First-principles data

HfO$_{2}$-on-GaN heterostructure with (0001) substrate orientation, Ga dangling bond (backed by three N) (charge +1; 1.2 Å into the GaN from the interface at the Ga face (0001) of GaN; nearest its centre are Ga at 0.0 Å, N at 1.9 Å and N at 1.9 Å) in a stack / PBEsol on HSE06 geometries (remark: atoms' shifts narrowly missed their lab check; one small model of the interface) / initial-state Ga 2p binding-energy shift caused by the defect (one atom 0.0 Å from the defect's centre) 1.44 eV / initial-state N 1s binding-energy shift caused by the defect (one atom 1.9 Å from the defect's centre, the lower in value of 2 sorts there) 0.66 eV / initial-state N 1s binding-energy shift caused by the defect (mean over 2 atoms 1.9 Å from the defect's centre, the higher in value of 2 sorts there) 0.74 eV / initial-state N 1s binding-energy shift caused by the defect (one atom 2.8 Å from the defect's centre) 0.50 eV / initial-state Ga 2p binding-energy shift caused by the defect (mean over 3 atoms 2.9 Å from the defect's centre) 0.47 eV / initial-state Ga 2p binding-energy shift caused by the defect (mean over 4 atoms 3.2 Å from the defect's centre) 0.32 eV